Simulation summary

Q: What does HSE06 give for ordered Hf0.5Ti2.5NbN4 (I4/mmm, No. 139)?
A: The elastic stiffness coefficient c33 is 684.2 GPa, the elastic stiffness coefficient c44 is 166.3 GPa and the Voigt-Reuss-Hill Poisson ratio ν_VRH is 0.234.

Task: estimate the r2SCAN result for Ni2PdSi2 (P4/mbm, No. 127).
Answer: elastic stiffness coefficient c33 254.7 GPa, elastic stiffness coefficient c44 64.44 GPa, Voigt-Reuss-Hill Poisson ratio ν_VRH 0.339, polycrystalline longitudinal sound velocity 6.204 km s⁻¹, transverse sound velocity v_t of the polycrystalline aggregate 3.063 km s⁻¹ and Debye temperature from elastic wave velocities 448.6 K

Task: estimate the HSE06 result for SrZn4Ge3 (P4/mmm).
Answer: elastic stiffness coefficient c33 101.1 GPa, elastic stiffness coefficient c44 46.53 GPa and Voigt-Reuss-Hill Poisson ratio ν_VRH 0.272

Q: What does PBEsol give for Nb2TaC2 (R-3m, No. 166)?
A: The elastic stiffness coefficient c33 is 458.1 GPa, the elastic stiffness coefficient c44 is 117.8 GPa, the Voigt-Reuss-Hill Poisson ratio ν_VRH is 0.274, the polycrystalline longitudinal sound velocity is 6.655 km s⁻¹, the transverse sound velocity v_t of the polycrystalline aggregate is 3.715 km s⁻¹ and the Debye temperature from elastic wave velocities is 528.6 K.

Q: What does PBEsol give for Hf2Au3Cu (P4mm)?
A: The elastic stiffness coefficient c33 is 289.9 GPa, the elastic stiffness coefficient c44 is 63.51 GPa and the Voigt-Reuss-Hill Poisson ratio ν_VRH is 0.392.

Q: What does PBEsol give for AlGa2LaMg (I-4m2, No. 119)?
A: The elastic stiffness coefficient c33 is 111.2 GPa, the elastic stiffness coefficient c44 is 45.16 GPa, the Voigt-Reuss-Hill Poisson ratio ν_VRH is 0.241, the polycrystalline longitudinal sound velocity is 4.928 km s⁻¹, the transverse sound velocity v_t of the polycrystalline aggregate is 2.880 km s⁻¹ and the Debye temperature from elastic wave velocities is 345.3 K.

Task: estimate the PBEsol result for NbNaK2O4 (I-4, No. 82).
Answer: elastic stiffness coefficient c33 28.73 GPa, elastic stiffness coefficient c44 19.66 GPa, Voigt-Reuss-Hill Poisson ratio ν_VRH 0.359, polycrystalline longitudinal sound velocity 4.007 km s⁻¹, transverse sound velocity v_t of the polycrystalline aggregate 1.880 km s⁻¹ and Debye temperature from elastic wave velocities 236.4 K

Q: What does PBEsol give for HfTiGe (P-62m)?
A: The elastic stiffness coefficient c33 is 202.2 GPa, the elastic stiffness coefficient c44 is 108.6 GPa, the Voigt-Reuss-Hill Poisson ratio ν_VRH is 0.250, the polycrystalline longitudinal sound velocity is 5.255 km s⁻¹, the transverse sound velocity v_t of the polycrystalline aggregate is 3.034 km s⁻¹ and the Debye temperature from elastic wave velocities is 387.9 K.

Task: estimate the r2SCAN result for Cs2HfBrCl4I (I4mm).
Answer: elastic stiffness coefficient c33 14.93 GPa, elastic stiffness coefficient c44 7.71 GPa, enthalpy of mixing ΔH_mix from the I4mm end members Cs2HfBr5I and Cs2HfCl5I -1.249 meV/atom, Voigt-Reuss-Hill Poisson ratio ν_VRH 0.265, polycrystalline longitudinal sound velocity 2.185 km s⁻¹ and transverse sound velocity v_t of the polycrystalline aggregate 1.236 km s⁻¹

Task: estimate the PBEsol result for Sr2Au4ZnAl3 (P-4m2).
Answer: elastic stiffness coefficient c33 101.3 GPa, elastic stiffness coefficient c44 22.26 GPa and Voigt-Reuss-Hill Poisson ratio ν_VRH 0.407

Q: What does PBEsol give for ordered Hf0.5Zr0.5Pd2In (P-6m2, No. 187)?
A: The elastic stiffness coefficient c33 is 243.7 GPa, the elastic stiffness coefficient c44 is 27.62 GPa, the Voigt-Reuss-Hill Poisson ratio ν_VRH is 0.370, the polycrystalline longitudinal sound velocity is 4.484 km s⁻¹, the transverse sound velocity v_t of the polycrystalline aggregate is 2.039 km s⁻¹ and the Debye temperature from elastic wave velocities is 260.8 K.

Q: What does PBEsol give for Ga5Co4Rh (P4/mmm, No. 123)?
A: The elastic stiffness coefficient c33 is 271.6 GPa, the elastic stiffness coefficient c44 is 112.5 GPa, the largest on-site spin moment is 0.184 μB, the Voigt-Reuss-Hill Poisson ratio ν_VRH is 0.340, the polycrystalline longitudinal sound velocity is 5.572 km s⁻¹ and the transverse sound velocity v_t of the polycrystalline aggregate is 2.741 km s⁻¹.

Q: What does r2SCAN give for LiGaS2 (lithium gallium disulfide) (I-42d, No. 122)?
A: The elastic stiffness coefficient c33 is 68.36 GPa, the elastic stiffness coefficient c44 is 36.92 GPa, the highest Gamma-point phonon wavenumber of the calculated cell is 381.7 cm-1, the Voigt-Reuss-Hill Poisson ratio ν_VRH is 0.292, the polycrystalline longitudinal sound velocity is 5.259 km s⁻¹ and the transverse sound velocity v_t of the polycrystalline aggregate is 2.852 km s⁻¹.

Q: What does PBEsol give for PtFeHf4 (P4/mcc, No. 124)?
A: The elastic stiffness coefficient c33 is 236.2 GPa, the elastic stiffness coefficient c44 is 41.30 GPa, the Voigt-Reuss-Hill Poisson ratio ν_VRH is 0.373, the polycrystalline longitudinal sound velocity is 3.740 km s⁻¹, the transverse sound velocity v_t of the polycrystalline aggregate is 1.681 km s⁻¹ and the Debye temperature from elastic wave velocities is 213.3 K.

Q: What does PBEsol give for Al2CuAsSe2 (F222, No. 22) (remark: doubtful: it relaxed to a cell whose proportions differ from the given one's by over 8%)?
A: The elastic stiffness coefficient c33 is 98.96 GPa, the elastic stiffness coefficient c44 is 40.42 GPa, the Voigt-Reuss-Hill Poisson ratio ν_VRH is 0.312, the polycrystalline longitudinal sound velocity is 5.086 km s⁻¹, the transverse sound velocity v_t of the polycrystalline aggregate is 2.659 km s⁻¹ and the Debye temperature from elastic wave velocities is 316.3 K.

Task: estimate the rev-vdW-DF2 result for BiPd3Ca2 (R-3m, No. 166).
Answer: elastic stiffness coefficient c33 119.9 GPa, elastic stiffness coefficient c44 20.55 GPa and Voigt-Reuss-Hill Poisson ratio ν_VRH 0.342

Task: estimate the r2SCAN result for MoTi2ZrGe2 (P4mm, No. 99).
Answer: elastic stiffness coefficient c33 302.1 GPa, elastic stiffness coefficient c44 67.66 GPa, Voigt-Reuss-Hill Poisson ratio ν_VRH 0.304, polycrystalline longitudinal sound velocity 5.900 km s⁻¹, transverse sound velocity v_t of the polycrystalline aggregate 3.129 km s⁻¹ and Debye temperature from elastic wave velocities 407.8 K

Task: estimate the PBEsol result for PtNiCu2 (P4mm).
Answer: elastic stiffness coefficient c33 218.1 GPa, elastic stiffness coefficient c44 122.0 GPa, Voigt-Reuss-Hill Poisson ratio ν_VRH 0.337, polycrystalline longitudinal sound velocity 4.853 km s⁻¹, transverse sound velocity v_t of the polycrystalline aggregate 2.406 km s⁻¹ and Debye temperature from elastic wave velocities 350.4 K

Task: estimate the PBEsol result for WTaGe2Si2 (P4/mmm, No. 123).
Answer: elastic stiffness coefficient c33 426.0 GPa, elastic stiffness coefficient c44 186.7 GPa, Voigt-Reuss-Hill Poisson ratio ν_VRH 0.183, polycrystalline longitudinal sound velocity 6.123 km s⁻¹, transverse sound velocity v_t of the polycrystalline aggregate 3.813 km s⁻¹ and Debye temperature from elastic wave velocities 512.2 K

Task: estimate the PBEsol result for NiIr2Ti3Si3 (P-62m, No. 189).
Answer: elastic stiffness coefficient c33 287.9 GPa, elastic stiffness coefficient c44 92.54 GPa, highest Gamma-point phonon wavenumber of the calculated cell 387.8 cm-1, Voigt-Reuss-Hill Poisson ratio ν_VRH 0.336, polycrystalline longitudinal sound velocity 5.905 km s⁻¹ and transverse sound velocity v_t of the polycrystalline aggregate 2.934 km s⁻¹

Q: What does PBEsol give for AlMg2NaS4 (I-42m, No. 121)?
A: The elastic stiffness coefficient c33 is 40.46 GPa, the elastic stiffness coefficient c44 is 26.53 GPa, the Voigt-Reuss-Hill Poisson ratio ν_VRH is 0.360, the polycrystalline longitudinal sound velocity is 5.527 km s⁻¹, the transverse sound velocity v_t of the polycrystalline aggregate is 2.582 km s⁻¹ and the Debye temperature from elastic wave velocities is 306.7 K.

Task: estimate the PBEsol result for NiNbP2 (P63/mmc).
Answer: elastic stiffness coefficient c33 388.1 GPa, elastic stiffness coefficient c44 151.1 GPa, Voigt-Reuss-Hill Poisson ratio ν_VRH 0.257, polycrystalline longitudinal sound velocity 7.364 km s⁻¹, transverse sound velocity v_t of the polycrystalline aggregate 4.214 km s⁻¹ and Debye temperature from elastic wave velocities 582.3 K

Q: What does PBEsol give for AgTaZr (P4/nmm, No. 129)?
A: The elastic stiffness coefficient c33 is 184.7 GPa, the elastic stiffness coefficient c44 is 70.33 GPa, the Voigt-Reuss-Hill Poisson ratio ν_VRH is 0.336, the polycrystalline longitudinal sound velocity is 4.360 km s⁻¹, the transverse sound velocity v_t of the polycrystalline aggregate is 2.169 km s⁻¹ and the Debye temperature from elastic wave velocities is 273.2 K.

Q: What does LDA give for SrGa2S4 (strontium gallium sulfide) (I422, No. 97)?
A: The elastic stiffness coefficient c33 is 127.8 GPa, the elastic stiffness coefficient c44 is 28.37 GPa, the highest Gamma-point phonon wavenumber of the calculated cell is 402.2 cm-1, the Voigt-Reuss-Hill Poisson ratio ν_VRH is 0.251, the polycrystalline longitudinal sound velocity is 4.727 km s⁻¹ and the transverse sound velocity v_t of the polycrystalline aggregate is 2.727 km s⁻¹.

Task: estimate the PBEsol result for MoNi3 (P63/mmc).
Answer: elastic stiffness coefficient c33 454.8 GPa, elastic stiffness coefficient c44 82.98 GPa, Voigt-Reuss-Hill Poisson ratio ν_VRH 0.323, polycrystalline longitudinal sound velocity 6.306 km s⁻¹, transverse sound velocity v_t of the polycrystalline aggregate 3.224 km s⁻¹ and Debye temperature from elastic wave velocities 476.8 K

Q: What does r2SCAN give for ordered Mg0.25Hg0.25Zn0.5Te (I-4, No. 82)?
A: The elastic stiffness coefficient c33 is 57.64 GPa, the elastic stiffness coefficient c44 is 25.19 GPa, the Voigt-Reuss-Hill Poisson ratio ν_VRH is 0.316, the polycrystalline longitudinal sound velocity is 3.457 km s⁻¹, the transverse sound velocity v_t of the polycrystalline aggregate is 1.794 km s⁻¹ and the Debye temperature from elastic wave velocities is 189.4 K.

Task: estimate the PBEsol result for Pt6ScMg8 (R-3, No. 148).
Answer: elastic stiffness coefficient c33 167.0 GPa, elastic stiffness coefficient c44 38.29 GPa, Voigt-Reuss-Hill Poisson ratio ν_VRH 0.316, polycrystalline longitudinal sound velocity 4.197 km s⁻¹, transverse sound velocity v_t of the polycrystalline aggregate 2.179 km s⁻¹ and Debye temperature from elastic wave velocities 274.7 K

Q: What does PBEsol give for V3Mo3Sb2 (R32)?
A: The elastic stiffness coefficient c33 is 349.1 GPa, the elastic stiffness coefficient c44 is 118.9 GPa, the Voigt-Reuss-Hill Poisson ratio ν_VRH is 0.284, the polycrystalline longitudinal sound velocity is 6.263 km s⁻¹, the transverse sound velocity v_t of the polycrystalline aggregate is 3.442 km s⁻¹ and the Debye temperature from elastic wave velocities is 460.4 K.

Task: estimate the PBEsol result for Al2ZnNi2 (P4/mbm, No. 127).
Answer: elastic stiffness coefficient c33 185.0 GPa, elastic stiffness coefficient c44 98.81 GPa and Voigt-Reuss-Hill Poisson ratio ν_VRH 0.286

Q: What does PBEsol give for BiAlPt2Zr2 (I-42d, No. 122)?
A: The elastic stiffness coefficient c33 is 206.9 GPa, the elastic stiffness coefficient c44 is 66.14 GPa, the Voigt-Reuss-Hill Poisson ratio ν_VRH is 0.308, the polycrystalline longitudinal sound velocity is 4.518 km s⁻¹, the transverse sound velocity v_t of the polycrystalline aggregate is 2.380 km s⁻¹ and the Debye temperature from elastic wave velocities is 287.0 K.

Q: What does PBEsol give for Pt2TiMgSr (I-4m2, No. 119)?
A: The elastic stiffness coefficient c33 is 149.3 GPa, the elastic stiffness coefficient c44 is 26.70 GPa, the Voigt-Reuss-Hill Poisson ratio ν_VRH is 0.364, the polycrystalline longitudinal sound velocity is 3.889 km s⁻¹, the transverse sound velocity v_t of the polycrystalline aggregate is 1.799 km s⁻¹ and the Debye temperature from elastic wave velocities is 219.8 K.

Task: estimate the PBEsol result for Zn2CuIrBa4 (P-6m2, No. 187).
Answer: elastic stiffness coefficient c33 21.44 GPa, elastic stiffness coefficient c44 3.45 GPa, Voigt-Reuss-Hill Poisson ratio ν_VRH 0.338, polycrystalline longitudinal sound velocity 2.278 km s⁻¹, transverse sound velocity v_t of the polycrystalline aggregate 1.126 km s⁻¹ and Debye temperature from elastic wave velocities 115.0 K